{"compound": "AlN(0001) with 0.75 F per top-layer Al atom", "system": "surface Al atom (bonded to 3 N, and to N of the adsorbate; 1.7 Å below the adsorbate-free surface's top heavy atom) beside intact adsorbed pyridine, adsorption density 1.00 nm⁻²", "method": "r2SCAN ΔSCF on r2SCAN+rVV10 geometries", "remark": "its lab check passed, but had no case like this; the slab has an unscreened polarization field; the slab's own field lowers the top's lines by roughly 0.55 eV against the substrate's; its calibration, in a metal, may not carry over; a bond of the surface opens", "Al 2p3/2 core ionization energy (relative to the vacuum level of the surface with no adsorbate, calibrated using one experimental peak) [eV]": 80.05}